r2SCAN+rVV10 gives trisilylamine adsorbed on TiN(111), with a full layer of O in the places of the next N (non-dissociative adsorption, θ = 1.08 nm⁻²) (remark: an idealized termination) a minimum nonbonded Si(ads)···O(surf) distance of 3.16 angstrom.
r2SCAN+rVV10 gives SiH<sub>4</sub> on amorphous SiO<sub>2</sub> with 4.1 OH/nm² (non-dissociative adsorption, θ = 0.69 nm⁻²) (remark: one small patch, and a learned potential made the glass; the surface is metastable, as it has a lower form) a minimum nonbonded Si(ads)···O(surf) distance of 3.22 angstrom and a largest-magnitude change in Si-H bond length on adsorption (signed) of 0.008 angstrom.
r2SCAN+rVV10 gives Si2H6 adsorbed on Si(100)-(2×1), with one OH and one H on each dimer, and every OH on the same side of the row (coverage 0.85 per nm², intact) (remark: at best metastable, as a reacted form is lower in r2SCAN+rVV10) a minimum nonbonded Si(ads)···O(surf) distance of 2.96 angstrom, a largest Si-Si bond length change upon adsorption of 0.007 angstrom and a largest-magnitude change in Si-H bond length on adsorption (signed) of 0.007 angstrom.
r2SCAN+rVV10 predicts that SiH4 adsorbed on GaAs(110), with one OH on each top Ga and one H on each top As (coverage 0.74 per nm², intact) (remark: the surface is metastable, as it has a lower form) has a minimum nonbonded Si(ads)···O(surf) distance of 3.00 angstrom and a largest-magnitude change in Si-H bond length on adsorption (signed) of 0.006 angstrom.